Computed values

With HSE, we obtain for Ir₃Li (P4/mmm) (remark: doubtful) a density of states within about 0.2 eV of the Fermi level of 0.549 states/eV per atom.
Calculations on TaCu₃ (Pm3̄m) with rVV10 yield a density of states within about 0.2 eV of the Fermi level of 1.528 states/eV per atom and a mean Fermi velocity of 2.362 10⁵ m/s.
With GGA-PBEsol, we obtain for Sc₄Zn₃Ga (R3̄m) a density of states within about 0.2 eV of the Fermi level of 0.838 states/eV per atom, a shear modulus (Hill average) of 50.23 GPa, a Young's modulus (Hill average) of 125.9 GPa, an elastic constant C11 of 171.8 GPa, an elastic constant C12 of 50.39 GPa and an elastic constant C13 of 33.22 GPa.
With HSE12, we obtain for Ta₄GeSi (I422) (using the Hf₄GeSi cell parameters) a density of states within about 0.2 eV of the Fermi level of 0.395 states/eV per atom.
Calculations on Sr2AgHg (Amm2) with GGA-PBEsol yield a density of states within about 0.2 eV of the Fermi level of 0.677 states/eV per atom, a mean Fermi velocity of 4.146 10⁵ m/s, a shear modulus (Hill average) of 12.02 GPa, a Young's modulus (Hill average) of 31.94 GPa, a Poisson's ratio (Hill average) of 0.328 and a longitudinal speed of sound in a polycrystal of 2.701 km/s.
Calculations on HfTiNbGe (P4mm) with HLE17 yield a density of states within about 0.2 eV of the Fermi level of 0.820 states/eV per atom and a mean Fermi velocity of 3.168 10⁵ m/s.
Calculations on YScCdAg (P4mm) with HSE yield a density of states within about 0.2 eV of the Fermi level of 0.536 states/eV per atom and a mean Fermi velocity of 4.886 10⁵ m/s.
Calculations on NiAg₂Si (I4̄m2) with GGA-PBEsol yield a density of states within about 0.2 eV of the Fermi level of 0.517 states/eV per atom and a mean Fermi velocity of 6.106 10⁵ m/s.
With AM05, we obtain for CoPdCu₂In (P3m1) (remark: not the ground state) a density of states within about 0.2 eV of the Fermi level of 1.242 states/eV per atom, a spin polarisation near the Fermi level of -68.73 % and a largest spin moment on one atom of 1.542 μB.
Calculations on BaMgPt2In (I-4m2) with GGA-PBEsol yield a density of states within about 0.2 eV of the Fermi level of 0.475 states/eV per atom, a shear modulus (Hill average) of 24.10 GPa, a Young's modulus (Hill average) of 65.72 GPa, an elastic constant C11 of 104.0 GPa, an elastic constant C12 of 54.88 GPa and an elastic constant C13 of 71.94 GPa.
With r²SCAN, we obtain for MoP₂ (C2/m) ((001) biaxial strain, ε = -1.5%) a density of states within about 0.2 eV of the Fermi level of 0.194 states/eV per atom, an energy relative to the unstrained cell of 7.493 meV/atom and a mean in-plane stress, positive in tension of -5.746 GPa.
With HSE, we obtain for CaCuNiP₂ (I4̄m2) a density of states within about 0.2 eV of the Fermi level of 0.190 states/eV per atom, a shear modulus (Hill average) of 77.05 GPa, a Young's modulus (Hill average) of 189.4 GPa, an elastic constant C11 of 211.0 GPa, an elastic constant C12 of 53.96 GPa and an elastic constant C13 of 73.37 GPa.